DFT results

| crystal | symmetry | system | theory | plasma energy of the free electrons [eV] |
|---|---|---|---|---|
| half-Heusler SnPtMg | - | - | r2SCAN, from the optical spectrum | 7.36 |
| TaTc | Pm-3m | - | r2SCAN, from the optical spectrum | 5.40 |
| Sr3Fe2Nb4O11 | P4/mmm | wavelength: 633, thickness: 10 | r2SCAN, from the optical spectrum | 2.83 |
| Sc<sub>7</sub>SiS<sub>5</sub> | No. 63 | - | r2SCAN, from the optical spectrum | 2.36 |
| Ti7O9N2 | C2/m | wavelength: 555, thickness: 200 | r2SCAN, from the optical spectrum | 2.84 |
| Sr<sub>3</sub>LaO<sub>4</sub> (strontium lanthanum oxide) | No. 221 | - | r2SCAN, from the optical spectrum | 3.71 |
| LaZrN<sub>2</sub> (lanthanum zirconium nitride) | No. 166 | - | r2SCAN, from the optical spectrum | 5.41 |
| BaAl4 | I4/mmm | - | r2SCAN, from the optical spectrum | 3.95 |